Calculated properties

## W₂OF₈ (C2/m, No. 12)
TM results
remark: doubtful: it includes the strain energy of another functional's geometry
formation energy: -2.37 eV/atom